Computed values

Formula	System	Method	Remark	Result
CH3C(C)N adsorbed on Mo(321)	-	RPBE//rev-vdW-DF2	the same calculation in rev-vdW-DF2 missed its lab check	formation energy (against CH4(g), NH3(g) and H2(g)) 2.79 eV
(110)-oriented ZnF2 surface	reaction Zn(hfac)* + F* → Zn vacancy + ZnF(hfac)(g) at a top Zn atom (originally bonded to 5 F), in-plane supercell area: 1.65 nm2	r2SCAN+rVV10	not checked against measurements	desorption energy of the etch product 4.15 eV